Simulation summary

formula	space group	system	theory	result
Rh3AuZn4	Pmmm	Ni at the Zn position (next to 4 Au and 4 Rh), 1 in 16	r²SCAN+rVV10	substitution energy E_sub 1.3 eV
SrSi2-type barium disilicide	-	Zr at the Ba position, 1 in 8	CAM-B3LYP	total spin moment ms of the cell 2 μ_B; largest local magnetic moment (spin contribution) 1.082 μ_B
K2ICl	P4/mmm	-	DFT (PBEsol)	relative permittivity εr (electronic contribution, averaged over directions) 2.646; long-wavelength refractive index n∞ averaged over polarisation directions 1.627; birefringence Δn (ne − no) -0.013
wurtzite indium antimonide	P6_3mc	Te at the In position, 5.56% Te	HSE06 hybrid DFT	largest local magnetic moment (spin contribution) 0.162 μ_B
wolframite-type indium vanadate	P2/c	Zr at the In position, 1 in 4	r2SCAN meta-GGA	total spin moment ms of the cell 1 μ_B; largest local magnetic moment (spin contribution) 0.711 μ_B
Mg2BrI3	Pm	neutral O interstitial defect, 24-atom cell	r²SCAN+D4	theoretical largest energy gap near the Fermi level 2.277 eV; theoretical electronic gap between occupied and empty levels 2.277 eV
La6In2C	Fm-3m	neutral In-on-La antisite defect, 36-atom cell	BEEF-vdW	N(E) within ~0.4 eV of EF 1.080 states/eV per atom
In2Ga3As3Sb2	Imm2	-	DFT (PBEsol)	shear modulus (VRH average) 29.80 GPa; Young's modulus (Voigt–Reuss–Hill average) 75.76 GPa; Voigt-Reuss-Hill Poisson ratio ν_VRH 0.271; empirical-model Hv 4.499 GPa; polycrystalline longitudinal sound velocity 4.133 km/s; shear sound speed (polycrystalline) 2.315 km/s